Q: What does optB88-vdW give for Sn4Cu2La3 (C2/m, #12)?
A: The DOS near EF (about ±0.2 eV) is 0.471 states/eV per atom.

Q: What does BLYP give for RuMnV4 (P4/mmm, #123) (shear strain of +1.5% between the [100] and [001] directions)?
A: The DOS near EF (about ±0.2 eV) is 0.673 states/eV per atom.

Task: estimate the HSE06+D3 result for Ga2TeSe (P6_3mc, #186) (remark: without LO-TO splitting).
Answer: ω_max(Γ) 297 cm^-1

Q: What does HSE06+D3 give for C6H12Se2 (P-1) (at 2 GPa)?
A: The cell volume per atom is 9.2 A^3/atom.

Q: What does DFT-r2SCAN give for FeMnNbSc (P4_2/mmc, #131) (+4.5% biaxial strain parallel to (001))?
A: The magnetic moment is 0.92 μB/atom.

Task: estimate the DFT-PBEsol result for GaVAg2O4 (C2/m, #12).
Answer: mean distance between the vanadium site and the 6 closest atoms 2.001 Å

Q: What does DFT-r2SCAN give for CdMnMg2SeTe3 (Pm, #6) (remark: not the ground state)?
A: The calculated Eg is 1.65 eV.

Q: What does DFT-r2SCAN give for SnSr2O2S2 (C2/m, #12)?
A: The unit-cell edge length a is 12.18 Å, the lattice constant b is 3.831 Å, the lattice parameter c is 7.024 Å, the calculated density is 4.621 g/cm3, the average nearest-neighbor distance is 2.302 Å and the ∠(a, c) of the conventional cell is 121.2 °.

Q: What does sX-LDA give for Sc2In2P3F3 (C2) (+3% uniaxial strain along [010])?
A: The calculated Eg is 0.93 eV.

Task: estimate the DFT-HSE06 result for CsInBiH (P3m1) (+1% biaxial strain in the (0001) plane).
Answer: unit-cell edge length a 4.834 Å, lattice parameter c 6.762 Å, calculated density 5.555 g/cm3, average nearest-neighbor distance 2.399 Å, minimum distance from H to its nearest neighbors 1.829 Å and maximum distance from H to its first-shell neighbors 1.829 Å

Q: What does HSE06+BSE give for γ-YDS (P2_1/c, #14)?
A: The real part of the complex refractive index at 589 nm with excitonic effects is 1.783.
Experiment gives Y2Si2O7 (phase not stated) a refractive index of 1.738 (at 589 nm, middle principal value).

Q: What does HSE12+SOC give for V4C3 (R-3m)?
A: The DOS near EF (about ±0.2 eV) is 0.289 states/eV per atom.

Task: estimate the DFT (LDA) result for Se (elemental selenium) (C222_1, #20) (-1% strain applied along the [010] axis) (remark: doubtful: it relaxed to a cell whose proportions differ from the given one's by over 8%).
Answer: direction-averaged hole mass mh (harmonic mean) 0.521 m₀, strain energy per atom 0.104 meV per atom and uniaxial tensile stress (negative in compression) -0.239 GPa
Experimentally, unstrained Se (trigonal, P3121) has a hole mass of 1.4 m_e (density-of-states).

Q: What does DFT-PBEsol give for BaLa2Ir (R-3m) (on the lattice of BaLa2Co)?
A: The incompressibility is 27 GPa.

Task: estimate the rVV10 result for MnLa2CdO6 (R-3, #148).
Answer: conduction-band effective mass 1.60 m₀

Task: estimate the DFT-r2SCAN result for Y5As4Te (Immm, #71).
Answer: DOS near EF (about ±0.2 eV) 0.185 states/eV per atom

Task: estimate the TASK result for BiSnTe3 (P2_1/m, #11).
Answer: calculated Eg 0.00 eV

Q: What does DFT-r2SCAN give for SrAl2HfO6 (P-6m2)?
A: The cell volume per atom is 13.1 A^3/atom.

Q: What does DFT (LDA) give for Al7As3Bi4 (R3m, #160) (remark: doubtful: it includes the strain energy of another functional's geometry)?
A: The ΔEf is -0.11 eV/atom.

Q: What does DFT-PBEsol give for In5GaAlAs7 (R3m)?
A: The ΔEf is -0.08 eV/atom.

Q: What does MACE-MPA-0 (machine-learned potential) give for BeHgP (P6_3/mmc, #194)?
A: The wavenumber of the lowest-lying optical phonon at the Brillouin zone centre (negative if imaginary) is -94.34 cm^-1.

Task: estimate the HSE06+D3(BJ) result for C8H7ClO2Ru (P-1, #2) (+3% biaxial strain parallel to (001)).
Answer: calculated Eg 4.00 eV

Q: What does SevenNet-l3i5 (machine-learned potential) give for Fe5Mn2Ti (I4/mmm, #139) (+1.5% biaxial strain parallel to (001))?
A: The strain energy per atom is 2.682 meV per atom and the average in-plane normal stress (+ tensile, − compressive) is 2.183 GPa.

Task: estimate the HISS result for Pt2Pd3Si4 (P3m1).
Answer: cell volume per atom 15.7 A^3/atom